DFT results

Calculations on the surface reaction CH2CC_ads → CHCC_ads + H_ads on single-crystal Ru(0001) with optB88-vdW//rev-vdW-DF2 (remark: the same calculation in rev-vdW-DF2 missed its lab check) yield an activation energy from the adsorbed reactant of 0.77 eV.

With RPBE//rev-vdW-DF2, we obtain for the reaction SiH2N(CH3)2* → N(CH3)2* + SiH2* on Ni-terminated δ-Ni2Si(100) (axes b < a < c) an activation energy from the adsorbed reactant of 1.48 eV.

With RPBE//rev-vdW-DF2, we obtain for the reaction RuF4* → RuF3* + F* on Al-terminated RuAl(100) precovered with 5.6 CH3 per nm² (slab cell with a surface area of 1.07 nm²) (remark: the layer rearranges into a higher form than its reference, and a lower one may exist) an activation energy from the adsorbed reactant of 0.61 eV, a reverse activation barrier from the separately adsorbed products of 2.05 eV and a change in apparent activation energy relative to the clean surface, both measured from the gas phase of 2.26 eV.

With RPBE//rev-vdW-DF2, we obtain for bond scission in MoF6* yielding MoF5* + F* on hexagonal MoSi2(10-11) terminated by Si atoms (remark: the surface itself rearranges) an activation energy from the adsorbed reactant of 0.85 eV and an Ea,app (from the gas-phase reactant) of -0.10 eV.

With r2SCAN+rVV10//rev-vdW-DF2, we obtain for the reaction Ti(NH2)CpCl2* → TiCpCl2* + NH2* on N/Ti-terminated TiN(100) (remark: the same calculation in rev-vdW-DF2 missed its lab check) an activation energy from the adsorbed reactant of 0.83 eV.

Calculations on dissociation of adsorbed AlClF2 into AlF2* and Cl* on Al-terminated Al3Ti(110) with r2SCAN+rVV10//rev-vdW-DF2 (remark: the same calculation in rev-vdW-DF2 missed its lab check) yield an activation energy from the adsorbed reactant of 0.51 eV and an Ea,app (from the gas-phase reactant) of -1.90 eV.

With RPBE//rev-vdW-DF2, we obtain for IrI* + * → Ir* + I* on Ir(111), with * a surface site an activation energy from the adsorbed reactant of 0.80 eV.

With rev-vdW-DF2, we obtain for the surface reaction SiF2CH3_ads → SiFCH3_ads + F_ads on single-crystal Mo(110) (remark: this method missed its lab check) an activation energy from the adsorbed reactant of 0.53 eV.

With rev-vdW-DF2, we obtain for breakdown of CHCHCHC(C)C already adsorbed on Ni/Si-terminated NiSi(111) into CHCHCH* and CCC* (remark: this method missed its lab check) an activation energy from the adsorbed reactant of 0.85 eV.

Calculations on the surface reaction CH3C(O)CHC(CH2)O_ads → CH2C(O)CHC(CH2)O_ads + H_ads on single-crystal Rh(111) with optB88-vdW//rev-vdW-DF2 (remark: the same calculation in rev-vdW-DF2 missed its lab check) yield an activation energy from the adsorbed reactant of 0.39 eV.

With rev-vdW-DF2, we obtain for the surface reaction C2H5_ads → C2H4_ads + H_ads on Ti5Si3(0001), Si/Ti termination (remark: this method missed its lab check; the program warned about an electronic state; the barrier may be too low, as DFT didn't follow the whole path) an activation energy from the adsorbed reactant of 0.85 eV.

With optB88-vdW//rev-vdW-DF2, we obtain for the reaction C2H6* → 2 CH3* on Al-terminated γ-TiAl(110) (remark: the same calculation in rev-vdW-DF2 missed its lab check) an activation energy from the adsorbed reactant of 2.82 eV and an Ea,app (from the gas-phase reactant) of 2.58 eV.

With rev-vdW-DF2, we obtain for dissociation of adsorbed PH2 into PH* and H* on Si-terminated Mo3Si(110) (remark: this method missed its lab check) an activation energy from the adsorbed reactant of 0.25 eV.

Calculations on H2O2* → 2 OH* on Cu(111) with RPBE//rev-vdW-DF2 yield an activation energy from the adsorbed reactant of 0.20 eV and an Ea,app (from the gas-phase reactant) of 0.27 eV.

Calculations on splitting of chemisorbed Ti(CH3) into adsorbed Ti(CH2) and a hydrogen adatom on Si-terminated C54-type TiSi2(111) with optB88-vdW//rev-vdW-DF2 (remark: the same calculation in rev-vdW-DF2 missed its lab check; the barrier may be too low, as DFT didn't follow the whole path) yield an activation energy from the adsorbed reactant of 1.28 eV.

With RPBE//rev-vdW-DF2, we obtain for the reaction COH* → OH* + C* on Si-terminated CoSi2(111) an activation energy from the adsorbed reactant of 1.09 eV.

With optB88-vdW//rev-vdW-DF2, we obtain for the reaction SiF3I* → SiF3* + I* on Si-terminated tetragonal WSi2(112) (remark: the same calculation in rev-vdW-DF2 missed its lab check) an activation energy from the adsorbed reactant of 0.27 eV and an Ea,app (from the gas-phase reactant) of -0.19 eV.

Calculations on surface decomposition of CCCC(CF2)O* to CCCC(CF)O* + F* on the Al termination of θ-CuAl2(001) with optB88-vdW//rev-vdW-DF2 (remark: the same calculation in rev-vdW-DF2 missed its lab check) yield an activation energy from the adsorbed reactant of 0.36 eV.

With optB88-vdW//rev-vdW-DF2, we obtain for the reaction Hf(N(CH3)2)2(NH3)* → Hf(N(CH3)2)(NH3)* + N(CH3)2* on Hf/N-terminated HfN(100) (remark: the same calculation in rev-vdW-DF2 missed its lab check; the program warned about an electronic state) an activation energy from the adsorbed reactant of 1.39 eV.

With rev-vdW-DF2, we obtain for H abstraction from adsorbed 1,3-CHD by the Ni(111) surface to form cyclo[CH2CHCHCHCHCH]* and H* (chd: 1,3-cyclohexadiene) (remark: this method missed its lab check) an activation energy from the adsorbed reactant of 0.15 eV and an Ea,app (from the gas-phase reactant) of -1.65 eV.

With RPBE//rev-vdW-DF2, we obtain for the reaction Ni(CO)4* → Ni(CO)3* + CO* on Al/Ni-terminated NiAl(110) precovered with 3.2 CH3 per nm² (0.94 nm² cell) (remark: it may split as it lands) an activation energy from the adsorbed reactant of 0.02 eV.

With RPBE//rev-vdW-DF2, we obtain for the surface reaction CNH2_ads → CNH_ads + H_ads on single-crystal W(110) an activation energy from the adsorbed reactant of 1.16 eV.

Calculations on the reaction Si(CH3)(OC(CH3)(CHC(CH3)(O)))* → acac* + SiCH3* on Co(0001) (acac: acetylacetonate) with r2SCAN+rVV10//rev-vdW-DF2 (remark: the same calculation in rev-vdW-DF2 missed its lab check) yield an activation energy from the adsorbed reactant of 0.68 eV.

Calculations on the dissociation of adsorbed Al(N(CH3)2)(CH3) into adsorbed Al(CH3) and adsorbed N(CH3)2 on Al/Sc-terminated Al3Sc(111) with r2SCAN+rVV10//rev-vdW-DF2 (remark: the same calculation in rev-vdW-DF2 missed its lab check; the saddle has no imaginary mode on a rigid slab) yield an activation energy from the adsorbed reactant of 0.75 eV.

Calculations on the reaction Mo((CH3)3CN)2(N(CH3)2)(NH)* → Mo((CH3)3CN)2(N(CH3)2)N* + H* on Mo/N-terminated β-Mo2N(001) with optB88-vdW//rev-vdW-DF2 (remark: the same calculation in rev-vdW-DF2 missed its lab check; the program warned about an electronic state) yield an activation energy from the adsorbed reactant of 1.27 eV.

With r2SCAN+rVV10//rev-vdW-DF2, we obtain for the surface reaction CH2N_ads → HCN_ads + H_ads on RhAl(110), Al/Rh termination (remark: the same calculation in rev-vdW-DF2 missed its lab check) an activation energy from the adsorbed reactant of 1.11 eV.

Calculations on the reaction Nb(CH3NCH2)(N(CH3)2)4* → Nb(N(CH3)2)4* + CH3NCH2* on Si-terminated NbSi2(10-12) with optB88-vdW//rev-vdW-DF2 (remark: the same calculation in rev-vdW-DF2 missed its lab check; the barrier may be far too high, as the path may not begin at the reactant's lowest pose) yield an activation energy from the adsorbed reactant of 0.76 eV.

Calculations on the reaction Al(CH3CH(CH2)CH3)(EtCp)* → Al(CH3CH(CH2)CH3)* + (EtCp)* on Al/Co-terminated CoAl(110) with rev-vdW-DF2 (remark: this method missed its lab check; the program warned about an electronic state) yield an activation energy from the adsorbed reactant of 0.46 eV.

With RPBE//rev-vdW-DF2, we obtain for SiHCH2CHCH2_ad → SiCH2CHCH2_ad + H_ad on RhSi(011) (MnP-type, Si-terminated, axes b < a < c) (remark: the saddle has no imaginary mode on a rigid slab) an activation energy from the adsorbed reactant of 0.25 eV.

With RPBE//rev-vdW-DF2, we obtain for dissociation of adsorbed SiH2F into SiH2* and F* on Si-terminated TaSi2(10-12) (remark: the surface itself rearranges) an activation energy from the adsorbed reactant of 0.36 eV.

Calculations on the reaction cyclo[CH2CH2CH2CHCH]* → cyclo[CH2CH2CHCHCH]* + H* on Sc/Si-terminated ScSi(010) (axes c < a < b) with rev-vdW-DF2 (remark: this method missed its lab check; the program warned about an electronic state) yield an activation energy from the adsorbed reactant of 0.63 eV and an Ea,app (from the gas-phase reactant) of -0.23 eV.

With rev-vdW-DF2, we obtain for PtCl2(CO)* -> PtCl(CO)* + Cl* on PtSi(011) with Si termination, in the b < a < c setting (remark: this method missed its lab check; the saddle is mainly another motion than the bond's breaking; further bonds break past the saddle) an activation energy from the adsorbed reactant of 0.01 eV.